Calculated properties

Crystal, Symmetry, lab value, Method, Result
Si2BAs, I-42d, -, r²SCAN, calculated least direct gap 0.27 eV
TiO₂ (titanium dioxide), No. 59, "TiO2 (anatase, I41/amd): smallest direct gap = 3.5 eV", r2SCAN+U+rVV10, calculated least direct gap 3.63 eV
BP₃N₆, No. 5, -, HSE06, calculated least direct gap 4.02 eV
V3O4, Fdd2, -, r2SCANh, calculated least direct gap 1.20 eV; density 5.09 g/cm³; energy above competing phases 17 meV/atom
Sr3VSb3, Cmce, -, HSE06, calculated least direct gap 0.61 eV; density 4.63 g/cm³
InVO₄ (indium vanadate), No. 2, -, HSE06, calculated least direct gap 3.77 eV
Cu₃NiO₄, No. 2, -, r2SCAN+U, calculated least direct gap 0.76 eV
Nb2MoTe4, P61, -, r2SCAN+rVV10, calculated least direct gap 0.31 eV